Computed values

Q: What does r2SCAN's bands with HSE06's correction to the gap (with spin-orbit coupling) give for half-Heusler RhScTe (temperature: 300, doping: 20)?
A: The calculated band gap with SOC (negative for band overlap) is 0.93 eV.

Q: What does r2SCAN give for a (0 1 0) slab of Ga13Nb5 [Cmmm]?
A: The surface energy γ is 1.53 J/m².

Q: What does r2SCAN give for a (1 1 0) slab of orthorhombic BeSiN2?
A: The surface energy γ is 2.44 J/m².

Q: What does r2SCAN give for a (10-10) slab of Zn6Gd2Ge3 [P-62m]?
A: The work function Φ is 3.73 eV.

Q: What does r2SCAN give for Ti8O [P-3m1]?
A: The density is 4.72 g/cm³, the signed distance to the hull of all other phases (positive above) is 65 meV per atom, the cohesive energy (E_coh) is 5.10 eV atom⁻¹ and the density of states at the Fermi level is 0.74 per eV per atom.

Task: estimate the r2SCAN+rVV10 result for CdC4HO4N3·2H2O [P21/c].
Answer: magnetization M 0.00 μB/atom

Task: estimate the r2SCAN result for Hf6Sr24O35Se [P1].
Answer: ΔE_f -3.16 eV atom⁻¹

Q: What does r2SCAN give for a (0001) slab of Ru3CoLu2 [R-3m] (differently terminated)?
A: The surface energy γ is 2.10 J/m².